Calculated properties

With r²SCAN+rVV10//rev-vdW-DF2, we obtain for Si2H6* dissociation to SiH3SiH2* + H* on O/Mo(110) with 10.7 O atoms/nm² (1.12 nm² cell) (remark: the same calculation in rev-vdW-DF2 missed its lab check on clean surfaces' barriers; the layer rearranges into a higher form than its reference, and a lower one may exist; an adsorbate has partly split; an adsorbed state may be short-lived; it may split as it lands; the layer has a lower arrangement that the search missed; the barrier may be too low, as DFT didn't follow the whole path) a forward barrier E_a,fwd, referenced to the adsorbed reactant of 0.61 eV.